Computed values

According to PET-MAD-S 1.6+D3(BJ) (machine-learned potential), Cu2Ga6AsP3Te4 [Fmm2, no. 42] has an E_f of -0.39 eV atom⁻¹.
At the r2SCAN+D3(BJ) level, Mg2Ag2BiSb [Imma, no. 74] shows an E_f of -0.18 eV atom⁻¹.
At the MACE-MPA-0 (machine-learned potential) level, Li12TaBi3O16 [R3m, no. 160] shows an E_f of -1.90 eV atom⁻¹.
According to HSE06, Ni4Zn [I4/m, no. 87] (remark: doubtful: it includes the strain energy of another functional's geometry) has an E_f of -0.11 eV atom⁻¹.
According to HSE06, Sc5ZrN6 [C2/m, no. 12] (remark: doubtful: it includes the strain energy of another functional's geometry) has an E_f of -2.09 eV atom⁻¹.
At the PBEsol level, AgBS2 [R3c, no. 161] shows an E_f of -0.27 eV atom⁻¹.
According to r²SCAN, Co2Pt2NiAl5 [Amm2, no. 38] has an E_f of -0.74 eV atom⁻¹.
According to PBEsol, Mg4Pd5Au4 [C2/m, no. 12] has an E_f of -0.52 eV atom⁻¹.
According to mBEEF, SrPtPdO6 [P312, no. 149] (remark: doubtful: it includes the strain energy of another functional's geometry) has an E_f of -1.17 eV atom⁻¹.
At the PBEsol level, LaCeCoNiN [Imma] shows an E_f of -0.57 eV atom⁻¹.
According to LDA, CeRh2Ge2 [I4/mmm, no. 139] (remark: doubtful: it includes the strain energy of another functional's geometry) has an E_f of -0.83 eV atom⁻¹.
At the r2SCAN+D3(BJ) level, TiRhGe [P63/mmc, no. 194] shows an E_f of -0.81 eV atom⁻¹.
At the PET-OMAD-S (machine-learned potential) level, Zr4Sn2CN [P-3m1, no. 164] shows an E_f of -1.10 eV atom⁻¹.
At the optB88-vdW level, Nb6AgHg3 [Amm2, no. 38] (remark: doubtful: it includes the strain energy of another functional's geometry) shows an E_f of 0.14 eV atom⁻¹.
According to SevenNet-0+D3(BJ) (machine-learned potential), Ba2Sr2N2FBr [P2/m] has an E_f of -1.67 eV atom⁻¹.
According to r²SCAN, Ru4NiAl5 [C2/m, no. 12] has an E_f of -0.76 eV atom⁻¹.
At the LDA level, MgCd2Hg2S5 [I-4m2, no. 119] (remark: doubtful: it includes the strain energy of another functional's geometry) shows an E_f of -0.73 eV atom⁻¹.
According to GAM, Au6In2BiSb3 [Pm] (remark: doubtful: it includes the strain energy of another functional's geometry) has an E_f of 0.10 eV atom⁻¹.
At the optB88-vdW level, Au3InBiSb [Amm2] (remark: doubtful: it includes the strain energy of another functional's geometry) shows an E_f of 0.00 eV atom⁻¹.
According to r2SCAN+D3(BJ), IrSnS4 [C2/m, no. 12] has an E_f of -0.51 eV atom⁻¹.
According to SOGGA, Zr2Ge [P-62m, no. 189] (remark: doubtful: it includes the strain energy of another functional's geometry) has an E_f of -0.80 eV atom⁻¹.
At the PBEsol level, InCu3O2 [Cmce, no. 64] shows an E_f of -0.42 eV atom⁻¹.
At the r2SCAN+rVV10 level, HfCrP [P-62m, no. 189] shows an E_f of -0.92 eV atom⁻¹.
According to r2SCAN+D3(BJ), TiMo2S3Se3 [Cm] has an E_f of -1.00 eV atom⁻¹.